First-principles data

Sn$_{2}$S$_{3}$, neutral Sn vacancy defect (v$_{\mathrm{Sn}}$) (6-fold site) in a sheet, 30-site supercell | WC (remark: doubtful) | electron affinity: 4.5 eV
Hf4TiC5 (I4/m), Sc substituting for Ti, 1 in 4 | r²SCAN+SOC | density of states within about 0.4 eV of the Fermi level: 0.144 states/eV per atom
Nb$_{2}$Pd(1 0 1) surface (I4/mcm), slab thickness = 9.9 Å | PET-MAD-S 1.6 (machine-learned potential) | surface energy: 2.2 J/m2
Li$_{2}$TeI$_{6}$ (R-3), 2D form, 1L nanosheet | r²SCAN+D3(BJ) | ionization energy: 6.7 eV
TlZnCl$_{3}$ (C2/m) | DFT-PBEsol | volume: 27 Å³/atom
W$_{2}$SSe$_{3}$ (Imm2), neutral Li interstitial defect (Li$_{\mathrm{i}}$), 24-site supercell | DFT (r2SCAN) (remark: doubtful: the cells may differ in a second way, such as a distortion that only some of them made, so their differences needn't come from the stated change) | calculated widest gap near the Fermi level: 0.938 eV
Bi$_{2}$WO$_{6}$ (Aea2), Ti replacing W (Ti$_{\mathrm{W}}$), substitution level 1/4 | DFT-PBEsol (remark: doubtful: two programs disagree under PBEsol) | substitution energy: 1.2 eV
ZrS$_{2}$ (R-3m), 2D form, 1L nanosheet | r²SCAN+D3(BJ)-ATM | electron affinity: 5.2 eV